Calculated properties

1. H-covered Si(001)-2×1, reaction Si2H6(g) + H* → SiH3* + SiH4(g) (exchange with a surface group; the two bonds swap partners) at a surface Ge atom next to Ge, 2.36 nm² cell: rev-vdW-DF2//r2SCAN+rVV10 (remark: not checked against measurements) adsorption energy before reaction (negative if bound) -0.34 eV, reaction energy (from the separated reactants to the separated products) -0.44 eV, reaction energy (from the separated reactants to the adsorbed products, before desorption) -0.66 eV, desorption energy of the gaseous product 0.22 eV